First-principles data

Mg$_2$InCr$_3$S$_8$ (R$\bar{3}$m)
functional: PBE0-1/3
remark: not the ground state
calculated largest E$_g$ near the Fermi energy: 3.645 eV
calculated ε(lowest unoccupied) − ε(highest occupied): 3.645 eV
maximum site-projected spin moment: 3.012 μ_B

TlSbF$_6$ (thallium hexafluoroantimonate) (C2/m), (1 0 0) facet, 3.8 Å thick film
functional: HSE12s
remark: doubtful: it includes the strain energy of another functional's geometry
surface energy σ: 0.06 J m-2

K2SCl6 (Fm-3m)
functional: DFT-r2SCAN
electron effective mass m*: 0.50 m_0

Ba2AgGa3 (Fmmm), Hf substituting for Ba (next to 2 Ag and 10 Ga), 1 in 8
functional: DFT (LDA)
DOS within ~0.4 eV of E$_F$: 0.525 states/eV per atom

tetragonal silver indium diselenide (1 1 0), 6.4 Å thick film
functional: DFT (LDA)
electron affinity χ: 4.59 eV

RuSn (1 1 0) (Pm$\bar{3}$m), 13.6 Å thick film
functional: DFT-PBEsol
remark: doubtful
E$_{vac}$ − E$_F$: 4.67 eV

YBiO$_2$I$_2$ (P4mm)
functional: DFT (LDA)
calculated largest E$_g$ near the Fermi energy: 1.844 eV
calculated ε(lowest unoccupied) − ε(highest occupied): 1.844 eV

CdZn$_7$SeTe$_7$ (Pm), Zn$_{\mathrm{Te}}^{0}$ (site 6 of 7), 32-atom cell, chemical potentials of the pure elements
functional: DFT-PBEsol
E$_f$: 2.85 eV

SnS (tin(II) sulfide) (Cmc2$_1$), two-dimensional crystal, 1L nanosheet
functional: DFT-HSE06
remark: doubtful: it includes the strain energy of another functional's geometry
formation energy from the elements: -0.40 eV/atom

Ti$_7$CuAl$_6$ (P2/m), V$_{\mathrm{Al}}^{0}$ (site 3 of 3), cell size N$_{atoms}$ = 28
functional: DFT-PBEsol
DOS within ~0.4 eV of E$_F$: 0.977 states/eV per atom

VPd (Pnma)
functional: DFT-PBEsol
DOS within ~0.4 eV of E$_F$: 1.263 states/eV per atom
VRH shear modulus G: 77.17 GPa
Young's modulus (Voigt–Reuss–Hill average): 207.0 GPa
ν$_{VRH}$: 0.341
polycrystalline P-wave velocity: 5.783 km s⁻¹
polycrystalline transverse sound velocity: 2.841 km s⁻¹

Sc$_3$SiTe$_2$ (C2/m), Zn$_{\mathrm{Si}}$, sublattice concentration 1/6
functional: PET-OMAD-S (machine-learned potential)
substitution energy: 1.83 eV